First-principles data

cubic AlIrMgTi(110) surface [F-43m], 4.4 Å thin film
functional: r²SCAN
electron affinity: 4.10 eV

YFBr2 [P63/mmc], sheet, 2 layers
functional: rSCAN
calculated smallest direct gap: 4.426 eV

NaTlO2 [I41/amd], (101) surface, 4.3 Å film
functional: WC
electron affinity: 2.96 eV

monoclinic Cr2Rh5(001) surface [C2/c], 6.7 Å thin film
functional: GGA-PBEsol
surface energy: 2.94 J/m2

Cr23C6 [Fm-3m], Sc substituting for Cr (12-fold site), 1 in 23
functional: r²SCAN
lattice constant a: 10.55 Å
mean distance from the doped site to its 12 nearest neighbours: 2.637 Å
change in volume per atom: 2.082 %

SnGe [P63mc], (10-10) surface, 3.7 Å film, hydrogen-capped
functional: HSE12s
remark: doubtful: this k-mesh is coarse for a metal
electron affinity: 3.36 eV

tetragonal In2LaMg6 [P4/mmm], neutral indium vacancy (V_In), 36 atoms per supercell, pure elements as reference
functional: SevenNet-l3i5 (machine-learned potential)
formation energy: 0.84 eV

HfNAt [Pmmn], sheet, 2 layers
functional: SCAN+rVV10
calculated band gap: 1.38 eV

hexagonal AlAuSc [P-62c]
functional: GGA-PBEsol
density of states within about 0.4 eV of the Fermi level: 0.455 states/eV per atom

rhombohedral AuGaPd2Sc4(10-10) surface [R-3m], 4.0 Å thin film
functional: r2SCAN+SOC
remark: doubtful: it includes the strain energy of another functional's geometry
surface energy: 1.44 J/m2

trigonal Cu2Pt3(10-10) surface [P-3m1], 9.4 Å thin film
functional: BEEF-vdW
work function: 5.27 eV

CsZnInP2 [C2/m], (010) surface, 8.3 Å film
functional: r²SCAN
electron affinity: 2.88 eV